| Crystal | Space group | Case | Method | Remark | Result |
|---|---|---|---|---|---|
| ScRu2Ge2 | Pbcm | - | DFT (r2SCAN) | - | density 8.34 g/cm³; energy above competing phases 11 meV/atom; cohesive energy 5.48 eV/atom; states at Fermi level 0.11 per eV per atom |
| PrVO4 | I41/amd | - | r²SCAN+U | - | formation energy -3.2 eV per atom |
| Sc2Mo3GeB2 | I4cm | - | DFT (r2SCAN) | - | net magnetic moment 0.0 μB per atom |
| Ag3Au3Ge4Si6P12 | R3m | - | DFT (r2SCAN) | - | formation energy -0.2 eV per atom |
| Li13I17 | Fmm2 | - | DFT (r2SCAN) | - | electronic permittivity 4.04 |
| CsKAs | P63/mmc | - | r²SCAN+rVV10 | - | net magnetic moment 0.0 μB per atom |
| Sr2GaNbO6 | Fm-3m | (100) slab | DFT (r2SCAN) | - | surface energy 1.3 J/m² |
| Cu2GeO4 | I41/amd | temperature: 300 | Boltzmann equation in PET-OMat, on a structure that the potential relaxed and DFT didn't | - | mean lattice thermal conductivity at 300 K by the Boltzmann equation in a learned potential 13.79 W/(m K); lattice thermal conductivity in its best direction at 300 K by the Boltzmann equation in a learned potential 18.96 W/(m K); lattice thermal conductivity in its worst direction at 300 K by the Boltzmann equation in a learned potential 3.47 W/(m K); ratio of the best direction's lattice thermal conductivity to the worst's at 300 K by the Boltzmann equation in a learned potential 5.47; mean lattice thermal conductivity with one isotope of each element at 300 K by the Boltzmann equation in a learned potential 14.03 W/(m K); mean width of the phonons, as a share of their frequency, at 300 K by the Boltzmann equation in a learned potential 1.33 % |
| TiGe3O8 | Cmmm | - | DFT (r2SCAN) | - | shear modulus 139 GPa; Young's modulus 351 GPa |
| Ra3PbO | P63/mmc | temperature: 300, bands: hse06, doping: 20 | Boltzmann transport at a constant relaxation time (r²SCAN's bands fitted to HSE06's, with spin-orbit coupling) | - | Seebeck coefficient with 10²⁰ holes per cm³ at 300 K from the bands alone 62 μV/K; conductivity mass with 10²⁰ holes per cm³ at 300 K 0.38 mₑ; complexity factor with 10²⁰ holes per cm³ at 300 K 1.3; peak power factor with holes at 300 K for 10 fs 3.4 μW/(cm K²); peak power factor with holes at 300 K for 10 fs along the best axis 4.5 μW/(cm K²); ratio of the best axis's peak power factor with holes at 300 K to the worst axis's at that doping 3.5 |
| TlAcO3 | P21/m | (10-2) slab | DFT (r2SCAN) | - | surface energy 0.6 J/m² |
| Cs11In2O6 | P21/c | - | DFT (r2SCAN) | - | density 3.55 g/cm³; energy above competing phases 89 meV/atom; cohesive energy 2.62 eV/atom; states at Fermi level 0.16 per eV per atom |
| Ni5O8 | P2/m | temperature: 300 | r²SCAN+U | - | share of the heat-carrying phonons' scattering that is by four-phonon collisions at 300 K by the Boltzmann equation in r2SCAN+U 3.0 %; free path beyond which half of the heat is carried at 300 K by the Boltzmann equation in r2SCAN+U 52.3 nm |
| CuZnO2 | P42/mmc | temperature: 300 | r²SCAN+U | without scattering by spins | lattice thermal conductivity in its best direction at 300 K by the Boltzmann equation in r2SCAN+U 36.59 W/(m K); mean lattice thermal conductivity with one isotope of each element at 300 K by the Boltzmann equation in r2SCAN+U 30.25 W/(m K); lattice thermal conductivity along a at 300 K by the Boltzmann equation in r2SCAN+U 36.59 W/(m K); lattice thermal conductivity along b at 300 K by the Boltzmann equation in r2SCAN+U 36.59 W/(m K); lattice thermal conductivity along c at 300 K by the Boltzmann equation in r2SCAN+U 12.97 W/(m K) |
| RaGaSi5 | Pnma | - | DFT (r2SCAN) | - | volume 21 Å³ per atom |
| BiCuO2 | Pbca | - | r²SCAN+U | - | volume 15 Å³ per atom |
| VO2F | P63/m | - | a fit to the RPA's screening (on r²SCAN's bands) | - | inverse range of the screening 1.29 Å⁻¹ |
| KLuMg6S8 | Fm-3m | - | DFT (r2SCAN) | - | density 3.28 g/cm³; energy above competing phases 120 meV/atom; cohesive energy 4.11 eV/atom |
| CuBe7B2 | P4mm | - | DFT (r2SCAN) | - | density 2.99 g/cm³; energy above competing phases 32 meV/atom; cohesive energy 4.33 eV/atom; states at Fermi level 0.09 per eV per atom |
| Li2S | P63/mmc | - | r²SCAN+D4 with the gap of HSE06 | - | shortest wavelength at which a waveguide's dispersion is anomalous 724 nm |
| PtS | P6222 | (11-20) slab | DFT (r2SCAN) | - | work function 5.7 eV |
| CaAl2O4 | R3 | - | DFT (r2SCAN) | - | shear modulus 30 GPa; Young's modulus 75 GPa |
| Bi2Nb3Te5 | R3m | temperature: 300 | Boltzmann equation in PET-MAD, on a structure that the potential relaxed and DFT didn't | - | mean lattice thermal conductivity at 300 K by the Boltzmann equation in a learned potential 5.09 W/(m K); lattice thermal conductivity in its best direction at 300 K by the Boltzmann equation in a learned potential 5.33 W/(m K); lattice thermal conductivity in its worst direction at 300 K by the Boltzmann equation in a learned potential 4.97 W/(m K); ratio of the best direction's lattice thermal conductivity to the worst's at 300 K by the Boltzmann equation in a learned potential 1.07; mean lattice thermal conductivity with one isotope of each element at 300 K by the Boltzmann equation in a learned potential 5.14 W/(m K); mean width of the phonons, as a share of their frequency, at 300 K by the Boltzmann equation in a learned potential 0.66 % |
| Li4H | R-3m | - | DFT (r2SCAN) | - | formation energy -0.1 eV per atom |